{"compound": "BaSrZnP₂", "space_group": "Cmc2₁, #36", "system": "valence-band holes", "method": "HSE06 + spin-orbit coupling", "thermoelectric power (TEP) at 300 K with doping of 1e+18 per cubic centimetre [μV K⁻¹]": 418, "thermoelectric power (TEP) at 300 K with doping of 1e+19 per cubic centimetre [μV K⁻¹]": 232, "thermoelectric power (TEP) at 300 K with doping of 1e+20 per cubic centimetre [μV K⁻¹]": 118, "thermoelectric power (TEP) at 300 K with doping of 1e+21 per cubic centimetre [μV K⁻¹]": 46}
{"compound": "Sr₆Si₂NF", "space_group": "Fm3̄m, #225", "system": "valence-band holes", "method": "r2SCAN + spin-orbit coupling", "remark": "The undoped crystal's own electrons and holes change the coefficient by 10 μV/K or more up to 10¹⁹ per cm³ at 600 K and up to 10¹⁹ at 900 K, and the second set's often at heavier doping and lower temperature too. Those values hang on the gap, and on giving electrons and holes the same relaxation time. r2SCAN usually makes a gap too narrow. HSE06 gives these bands a gap of 0.38 eV", "thermoelectric power (TEP) at 300 K with doping of 1e+18 per cubic centimetre [μV K⁻¹]": 351, "thermoelectric power (TEP) at 300 K with doping of 1e+19 per cubic centimetre [μV K⁻¹]": 178, "thermoelectric power (TEP) at 300 K with doping of 1e+20 per cubic centimetre [μV K⁻¹]": 59, "thermoelectric power (TEP) at 300 K with doping of 1e+21 per cubic centimetre [μV K⁻¹]": 19}
{"compound": "NbRhGe", "space_group": "F4̄3m, #216", "system": "mobile electrons", "method": "r2SCAN + spin-orbit coupling", "remark": "The undoped crystal's own electrons and holes change the coefficient by 10 μV/K or more up to 10¹⁸ per cm³ at 900 K, and the second set's often at heavier doping and lower temperature too. Those values hang on the gap, and on giving electrons and holes the same relaxation time. HSE06 gives these bands a gap of 1.33 eV", "thermoelectric power (TEP) at 300 K with doping of 1e+18 per cubic centimetre [μV K⁻¹]": -426, "thermoelectric power (TEP) at 300 K with doping of 1e+19 per cubic centimetre [μV K⁻¹]": -234, "thermoelectric power (TEP) at 300 K with doping of 1e+20 per cubic centimetre [μV K⁻¹]": -83, "thermoelectric power (TEP) at 300 K with doping of 1e+21 per cubic centimetre [μV K⁻¹]": -25}
{"compound": "Ba₆Mg₇H₂₆", "space_group": "Immm, #71", "system": "valence-band holes", "method": "r2SCAN + spin-orbit coupling", "thermoelectric power (TEP) at 300 K with doping of 1e+18 per cubic centimetre [μV K⁻¹]": 634, "thermoelectric power (TEP) at 300 K with doping of 1e+19 per cubic centimetre [μV K⁻¹]": 436, "thermoelectric power (TEP) at 300 K with doping of 1e+20 per cubic centimetre [μV K⁻¹]": 238, "thermoelectric power (TEP) at 300 K with doping of 1e+21 per cubic centimetre [μV K⁻¹]": 42}
{"compound": "Ag2SiS3", "space_group": "P21/c", "system": "electrons", "method": "r2SCAN + spin-orbit coupling", "thermoelectric power (TEP) at 300 K with doping of 1e+18 per cubic centimetre [μV K⁻¹]": -327, "thermoelectric power (TEP) at 300 K with doping of 1e+19 per cubic centimetre [μV K⁻¹]": -147, "thermoelectric power (TEP) at 300 K with doping of 1e+20 per cubic centimetre [μV K⁻¹]": -40}
{"compound": "CsCOF₃", "space_group": "P2₁/c, #14", "system": "mobile electrons", "method": "HSE06 + spin-orbit coupling", "thermoelectric power (TEP) at 300 K with doping of 1e+18 per cubic centimetre [μV K⁻¹]": -414, "thermoelectric power (TEP) at 300 K with doping of 1e+19 per cubic centimetre [μV K⁻¹]": -222, "thermoelectric power (TEP) at 300 K with doping of 1e+20 per cubic centimetre [μV K⁻¹]": -73}
{"compound": "Cu₃NbSeS₃", "space_group": "R3m, #160", "system": "valence-band holes", "method": "HSE06 + spin-orbit coupling", "thermoelectric power (TEP) at 300 K with doping of 1e+18 per cubic centimetre [μV K⁻¹]": 513, "thermoelectric power (TEP) at 300 K with doping of 1e+19 per cubic centimetre [μV K⁻¹]": 324, "thermoelectric power (TEP) at 300 K with doping of 1e+20 per cubic centimetre [μV K⁻¹]": 165, "thermoelectric power (TEP) at 300 K with doping of 1e+21 per cubic centimetre [μV K⁻¹]": 70}
{"compound": "Ag₃InGa₂Se₆", "space_group": "I4̄, #82", "system": "mobile electrons", "method": "r2SCAN + spin-orbit coupling", "remark": "The undoped crystal's own electrons and holes change the coefficient by 10 μV/K or more up to 10¹⁸ per cm³ at 900 K, and the second set's often at heavier doping and lower temperature too. Those values hang on the gap, and on giving electrons and holes the same relaxation time. r2SCAN usually makes a gap too narrow. HSE06 gives these bands a gap of 1.21 eV", "thermoelectric power (TEP) at 300 K with doping of 1e+18 per cubic centimetre [μV K⁻¹]": -198, "thermoelectric power (TEP) at 300 K with doping of 1e+19 per cubic centimetre [μV K⁻¹]": -65}
{"compound": "Cs3AlGe2O7", "space_group": "C2/c", "system": "electrons", "method": "r2SCAN + spin-orbit coupling", "thermoelectric power (TEP) at 300 K with doping of 1e+18 per cubic centimetre [μV K⁻¹]": -383, "thermoelectric power (TEP) at 300 K with doping of 1e+19 per cubic centimetre [μV K⁻¹]": -195, "thermoelectric power (TEP) at 300 K with doping of 1e+20 per cubic centimetre [μV K⁻¹]": -59}
{"compound": "Bi₆O₈S", "space_group": "R3̄, #148", "system": "mobile electrons", "method": "HSE06 + spin-orbit coupling", "thermoelectric power (TEP) at 300 K with doping of 1e+18 per cubic centimetre [μV K⁻¹]": -511, "thermoelectric power (TEP) at 300 K with doping of 1e+19 per cubic centimetre [μV K⁻¹]": -315, "thermoelectric power (TEP) at 300 K with doping of 1e+20 per cubic centimetre [μV K⁻¹]": -138, "thermoelectric power (TEP) at 300 K with doping of 1e+21 per cubic centimetre [μV K⁻¹]": -33}
{"compound": "Au7P10I", "space_group": "P-31m", "system": "electrons", "method": "HSE06 + spin-orbit coupling", "thermoelectric power (TEP) at 300 K with doping of 1e+18 per cubic centimetre [μV K⁻¹]": -398, "thermoelectric power (TEP) at 300 K with doping of 1e+19 per cubic centimetre [μV K⁻¹]": -204, "thermoelectric power (TEP) at 300 K with doping of 1e+20 per cubic centimetre [μV K⁻¹]": -53}
{"compound": "SrMg(SO4)2", "space_group": "R-3", "system": "electrons", "method": "r2SCAN + spin-orbit coupling", "thermoelectric power (TEP) at 300 K with doping of 1e+18 per cubic centimetre [μV K⁻¹]": -402, "thermoelectric power (TEP) at 300 K with doping of 1e+19 per cubic centimetre [μV K⁻¹]": -211, "thermoelectric power (TEP) at 300 K with doping of 1e+20 per cubic centimetre [μV K⁻¹]": -66}
{"compound": "In₄P₆N₁₂S", "space_group": "Cm, #8", "system": "mobile electrons", "method": "r2SCAN + spin-orbit coupling", "remark": "The undoped crystal's own electrons and holes change the coefficient by 10 μV/K or more up to 10¹⁹ per cm³ at 900 K, and the second set's often at heavier doping and lower temperature too. Those values hang on the gap, and on giving electrons and holes the same relaxation time. r2SCAN usually makes a gap too narrow. HSE06 gives these bands a gap of 1.52 eV", "thermoelectric power (TEP) at 300 K with doping of 1e+18 per cubic centimetre [μV K⁻¹]": -540, "thermoelectric power (TEP) at 300 K with doping of 1e+19 per cubic centimetre [μV K⁻¹]": -344, "thermoelectric power (TEP) at 300 K with doping of 1e+20 per cubic centimetre [μV K⁻¹]": -169, "thermoelectric power (TEP) at 300 K with doping of 1e+21 per cubic centimetre [μV K⁻¹]": -72}
{"compound": "BaY₂PdO₅", "space_group": "P4/mbm, #127", "system": "valence-band holes", "method": "r2SCAN + spin-orbit coupling", "thermoelectric power (TEP) at 300 K with doping of 1e+18 per cubic centimetre [μV K⁻¹]": 748, "thermoelectric power (TEP) at 300 K with doping of 1e+19 per cubic centimetre [μV K⁻¹]": 551, "thermoelectric power (TEP) at 300 K with doping of 1e+20 per cubic centimetre [μV K⁻¹]": 358, "thermoelectric power (TEP) at 300 K with doping of 1e+21 per cubic centimetre [μV K⁻¹]": 184}
{"compound": "Ag₂CdSnS₄", "space_group": "Pc, #7", "system": "mobile electrons", "method": "r2SCAN + spin-orbit coupling", "thermoelectric power (TEP) at 300 K with doping of 1e+18 per cubic centimetre [μV K⁻¹]": -250, "thermoelectric power (TEP) at 300 K with doping of 1e+19 per cubic centimetre [μV K⁻¹]": -93, "thermoelectric power (TEP) at 300 K with doping of 1e+20 per cubic centimetre [μV K⁻¹]": -27}
{"compound": "Cd2Sn2SbAs3", "space_group": "C2", "system": "electrons", "method": "HSE06 + spin-orbit coupling", "thermoelectric power (TEP) at 300 K with doping of 1e+18 per cubic centimetre [μV K⁻¹]": -77, "thermoelectric power (TEP) at 300 K with doping of 1e+19 per cubic centimetre [μV K⁻¹]": -33}
{"compound": "Bi₂ScAlO₆", "space_group": "P2₁/c, #14", "system": "mobile electrons", "method": "HSE06 + spin-orbit coupling", "thermoelectric power (TEP) at 300 K with doping of 1e+18 per cubic centimetre [μV K⁻¹]": -525, "thermoelectric power (TEP) at 300 K with doping of 1e+19 per cubic centimetre [μV K⁻¹]": -334, "thermoelectric power (TEP) at 300 K with doping of 1e+20 per cubic centimetre [μV K⁻¹]": -185, "thermoelectric power (TEP) at 300 K with doping of 1e+21 per cubic centimetre [μV K⁻¹]": -101}
{"compound": "BaBAsO5", "space_group": "P3121", "system": "holes", "method": "HSE06 + spin-orbit coupling", "thermoelectric power (TEP) at 300 K with doping of 1e+18 per cubic centimetre [μV K⁻¹]": 687, "thermoelectric power (TEP) at 300 K with doping of 1e+19 per cubic centimetre [μV K⁻¹]": 488, "thermoelectric power (TEP) at 300 K with doping of 1e+20 per cubic centimetre [μV K⁻¹]": 291, "thermoelectric power (TEP) at 300 K with doping of 1e+21 per cubic centimetre [μV K⁻¹]": 86}
{"compound": "CaBi₂O₄", "space_group": "C2/c, #15", "system": "mobile electrons", "method": "HSE06", "thermoelectric power (TEP) at 300 K with doping of 1e+18 per cubic centimetre [μV K⁻¹]": -502, "thermoelectric power (TEP) at 300 K with doping of 1e+19 per cubic centimetre [μV K⁻¹]": -308, "thermoelectric power (TEP) at 300 K with doping of 1e+20 per cubic centimetre [μV K⁻¹]": -151, "thermoelectric power (TEP) at 300 K with doping of 1e+21 per cubic centimetre [μV K⁻¹]": -52}
{"compound": "Ba2InO3Cl", "space_group": "P4/nmm", "system": "holes", "method": "r2SCAN + spin-orbit coupling", "thermoelectric power (TEP) at 300 K with doping of 1e+18 per cubic centimetre [μV K⁻¹]": 553, "thermoelectric power (TEP) at 300 K with doping of 1e+19 per cubic centimetre [μV K⁻¹]": 354, "thermoelectric power (TEP) at 300 K with doping of 1e+20 per cubic centimetre [μV K⁻¹]": 157, "thermoelectric power (TEP) at 300 K with doping of 1e+21 per cubic centimetre [μV K⁻¹]": 28}
{"compound": "rhombohedral Zn₂GeO₄", "system": "mobile electrons", "method": "r2SCAN + spin-orbit coupling", "thermoelectric power (TEP) at 300 K with doping of 1e+18 per cubic centimetre [μV K⁻¹]": -341, "thermoelectric power (TEP) at 300 K with doping of 1e+19 per cubic centimetre [μV K⁻¹]": -158, "thermoelectric power (TEP) at 300 K with doping of 1e+20 per cubic centimetre [μV K⁻¹]": -44}
{"compound": "LiAuF₄", "space_group": "C2/c, #15", "system": "mobile electrons", "method": "r2SCAN + spin-orbit coupling", "thermoelectric power (TEP) at 300 K with doping of 1e+18 per cubic centimetre [μV K⁻¹]": -771, "thermoelectric power (TEP) at 300 K with doping of 1e+19 per cubic centimetre [μV K⁻¹]": -573, "thermoelectric power (TEP) at 300 K with doping of 1e+20 per cubic centimetre [μV K⁻¹]": -379, "thermoelectric power (TEP) at 300 K with doping of 1e+21 per cubic centimetre [μV K⁻¹]": -201}
{"compound": "Bi₃O₅", "space_group": "P1̄, #2", "system": "mobile electrons", "method": "HSE06 + spin-orbit coupling", "thermoelectric power (TEP) at 300 K with doping of 1e+18 per cubic centimetre [μV K⁻¹]": -616, "thermoelectric power (TEP) at 300 K with doping of 1e+19 per cubic centimetre [μV K⁻¹]": -419, "thermoelectric power (TEP) at 300 K with doping of 1e+20 per cubic centimetre [μV K⁻¹]": -232, "thermoelectric power (TEP) at 300 K with doping of 1e+21 per cubic centimetre [μV K⁻¹]": -89}
{"compound": "SrCaSn₂Te₄", "space_group": "P2/m, #10", "system": "valence-band holes", "method": "HSE06 + spin-orbit coupling", "thermoelectric power (TEP) at 300 K with doping of 1e+18 per cubic centimetre [μV K⁻¹]": 324, "thermoelectric power (TEP) at 300 K with doping of 1e+19 per cubic centimetre [μV K⁻¹]": 149, "thermoelectric power (TEP) at 300 K with doping of 1e+20 per cubic centimetre [μV K⁻¹]": 62, "thermoelectric power (TEP) at 300 K with doping of 1e+21 per cubic centimetre [μV K⁻¹]": 35}